With r2SCAN, we obtain for an O atom (bonded to 1 In, 2 Ga and 1 Zn; 2.89 Å from the defect) at interstitial H (charge -1; as H on metal; nearest metals Zn at 1.7 Å, In at 1.9 Å, Zn at 2.6 Å, Ga at 2.8 Å and Ga at 3.0 Å) in InGaZnO4 (amorphous, quench rate = 270 K/ps) (remark: such values missed their lab check; a learned potential made the glass; usually not the lowest form at this charge) a ¹⁷O quadrupolar coupling constant C_Q of -1.95 MHz and a quadrupole asymmetry parameter η of 0.69.
With rev-vdW-DF2, we obtain for a (201)-oriented TiSi surface (Pnma) (outer planes as cut: Si/Si/TiSi/Ti at depths of 0.0/0.3/0.9/1.5 Å, axes: 6.5 × 3.6 × 5.0 Å) (remark: not checked against measurements) an E_vac − E_F of 4.7 eV.
With optB88-vdW//r2SCAN+rVV10, we obtain for the reaction SiH4 → SiH3* + H* (opening one of the surface's Si-Si bonds) on Si(100)-(2×1), with one Cl on each dimer atom (1.18 nm² cell) (remark: r2SCAN+rVV10 missed its lab check on barriers) an activation energy E_a referenced to the adsorbed state of 2.24 eV and a transition-state level, with the zero of energy at the separated reactants of 2.04 eV.
With transition-state theory on rev-vdW-DF2//r2SCAN+rVV10, we obtain for tetrakis(dimethylamido)hafnium adsorbed on a full inhibitor layer of acetylacetone (enol) (bound by Hacac + OH* → C5H7O2* + H2O; 3.3 per nm²) on non-crystalline HfO2 with 6.7 surface OH groups per square nanometer (1.19 nm² surface unit cell) (remark: not checked against measurements; one patch of a glass that a learned potential made; with estimated vibrations) a decadic logarithm of the molecular desorption rate constant in s⁻¹ at 150 °C of 12.9.
Calculations on the reaction MoCl5 → MoCl4* + Cl* on clean NiAl(110) surface (0.92 nm² surface unit cell) with optB88-vdW//r2SCAN+rVV10 (remark: not checked against measurements) yield a reaction energy with the products still adsorbed and the surface annealed, referenced to the separated reactants of -3.27 eV.
Calculations on adsorbed H2 on Al/Sc-terminated Al3Sc(111) with detailed balance with unit sticking on r2SCAN+rVV10//rev-vdW-DF2 (remark: the same calculation in rev-vdW-DF2 missed its lab check on binding energies) yield a log10 of the thermal desorption rate constant k_des in s⁻¹ at 200 °C of 11.5, a log10 of the thermal desorption rate constant k_des in s⁻¹ at 300 °C of 11.9 and a log10 of the thermal desorption rate constant k_des in s⁻¹ at 400 °C of 12.2.
With ωB97M-V//r2SCAN+rVV10, we obtain for bis(ethylcyclopentadienyl)ruthenium adsorbed on a full inhibitor layer of methanesulfonic acid (bound by MeSO3H + OH* → CH3SO3* + H2O; 3.4 per nm²), less one molecule per cell, on non-crystalline SiO2 with 4.1 surface OH groups per square nanometer (1.45 nm² surface unit cell) (remark: not checked against measurements; one patch of a glass that a learned potential made; the slab has a lower form) a molecular adsorption energy (negative if bound) of -0.97 eV.
With r2SCAN, we obtain for a self-supporting film (orientation (001), thickness 0.84 nm) of NiSi (Pnma) (12 atomic planes, both surfaces ending in Si 0.59 Å above the adjacent Ni plane as cut, ordered F overlayer adsorbed on the upper surface at a coverage of 5.9 atoms nm⁻²) (remark: this method missed its lab check on elements' work functions) an average work function of the top and bottom surfaces of 5.15 eV.
With r2SCAN, we obtain for dissolved Mn in Ti2N (P42/mnm) (rich limits set by the pure elements or spontaneous vacancies, ignoring other compounds) (remark: this method missed its lab check) an activation energy for Ti-vacancy-mediated diffusion at equilibrium under Ti-rich conditions, referenced to the most stable site of 5.92 eV and a Q (V_Ti mechanism, equilibrium, N-rich, from the most stable site) of 3.71 eV.
With scalar-relativistic r2SCAN, we obtain for an isolated pair of neutral Br and Pb atoms (lowest electronic state found, positive if the Pb end is positive) a dipole moment at R = 0.35 Å of -3.38 D, a dipole moment at R = 0.4 Å of -2.01 D, a dipole moment at R = 0.45 Å of 1.61 D, a dipole moment at R = 0.5 Å of 2.68 D, a dipole moment at R = 0.6 Å of -0.94 D and a dipole moment at R = 0.7 Å of -2.68 D.
With RPBE + defect scattering theory, we obtain for off-center O_Si in ZrSi2 (Cmcm) (Si 4c site with nearest-neighbor Si at 2.39 Å) (remark: not checked against measurements) an isotropic average of the dilute-limit defect resistivity per at.% of 51.0 μΩ cm per at.%.
With RPBE on r2SCAN geometries, we obtain for vacancy-assisted Cu migration in Ta4N3 (I4/mmm) (ordered compound, not a random alloy, X_Ta–V_Ta pair (X = migrating atom)) (remark: the same calculation in r2SCAN missed its lab check) an activation energy for diffusion with a frozen-in vacancy concentration of 3.76 eV.
With B2GP-PLYP-D3(BJ)//ωB97X-D3(BJ), we obtain for the gas-phase dissociative ionization e⁻ + HfEtCl3 → HfCl3⁺ + C2H5 + 2 e⁻ (remark: not checked against measurements) a thermochemical onset at 0 K of 10.95 eV.
Calculations on C on Ge's site in diamond-cubic Ge (Fd-3m) (neutral) with r2SCAN + T-matrix and Boltzmann transport (remark: this method missed its lab check) yield a concentration of defects at which the phonon thermal conductivity at 300 K falls by 10% of 3.1e+19 per cm³ and a concentration of defects at which the phonon thermal conductivity at 300 K falls by 50% of 6.4e+20 per cm³.
Calculations on La3B2N4 (Immm) (r²SCAN geometry, a < b < c setting) with LAK yield a ballistic-limit conductance per cross-sectional area, current crossing the (111) plane of 0.189 ×10¹⁵ S/m².
With ωB97M-V/SMD//B3LYP-D4, we obtain for the aqueous cleavage of the P-O bond of PO(OH)2-OSi(OH)3 (a cluster model of phosphosilicate glass) by acid hydrolysis with H3O⁺ (3 further explicit waters, etchant at 1 mol/L, associative path) (remark: this method missed its lab check; in ωB97M-V/SMD it lies below a neighboring minimum, so is no barrier from that side; probably too high, as the hydronium must stay beside the bond) a ΔG_TS1 referenced to the separate reactants (P–O bond making and H transfer, T = 25 °C) of 105.5 kJ mol⁻¹.
With HSE06 on r2SCAN geometries, we obtain for an O atom (bonded to 2 In, 1 Ga and 1 Zn; 2.92 Å from the defect) at interstitial H (charge -1; as H on metal; nearest metals Ga at 1.8 Å, In at 2.0 Å, Zn at 2.5 Å, In at 3.1 Å and Ga at 3.2 Å) in amorphous mixed oxide of indium, gallium and zinc in the atomic proportions 2:1:1 (remark: such values missed their lab check; a learned potential made the glass; usually not the lowest form at this charge) a ¹⁷O quadrupolar coupling constant C_Q of 3.24 MHz.
Calculations on the K + Cd system (two neutral atoms in free space) (lowest state identified, atoms colliding head-on, vs. initial relative kinetic energy) with scalar-relativistic LDA (remark: not checked against measurements) yield a r_min at 1000 eV of 0.589 Å and a r_min at 3000 eV of 0.3999 Å.
Calculations on the vapor-phase ligand metathesis of MoO2F2 with SiH2Cl2 giving MoH(O)2F and SiHCl2F with PW6B95-D3(BJ)//ωB97X-D3(BJ) (remark: not checked against measurements) yield a Δ_rH(298 K) of -17.4 kJ mol⁻¹.
With r2SCAN, we obtain for shear displacement of 1/6[11-2] across the (111) slip plane in GaAs (F-43m) (glide set, biaxially stretched by 2% parallel to the slip plane) a modulus of the Burgers vector for this slip of 2.360 Å.
With PBEsol + Landauer transport, we obtain for the N-terminated rock-salt TaN(111) / hcp Ru(0001) junction (from bottom to top, interface supercell of 3:4 surface cells, strain no more than 0.2%, close-packed rows 30° off those of the crystal before) (remark: the same calculation in r2SCAN missed its lab check on sharp joins of pure metals; an idealized interface) a resistance–area product (RA) of 2.03 fΩ m², a mean electron reflectivity (incidence from the lower TaN) of 77.4 %, a ⟨R⟩ for electrons impinging from the top Ru lead of 77.1 % and a ballistic Landauer conductance per unit area of 0.3807 ×10¹⁵ S/m².
With CCSD(T)//PBE0-D3(BJ), we obtain for the gas-phase reaction NbF5 → NbF4 + F (remark: not checked against measurements) a bond dissociation enthalpy (BDE) at 298 K of 511.8 kJ mol⁻¹.
Calculations on the gas-phase reaction GeMe3(NHtBu) → GeMe3(NH2) + Me2C=CH2 with CCSD(T)//PBE0-D3(BJ) (remark: not checked against measurements) yield a one-step enthalpic barrier at 298 K of 277.4 kJ mol⁻¹.
Calculations on Ba2TiO4 (Cmcm) with PBEsol (remark: the same calculation in r2SCAN+rVV10 missed its lab check; functionals disagree over twofold along one direction; functionals give different space groups) yield a static relative permittivity (at 0 K) of 99.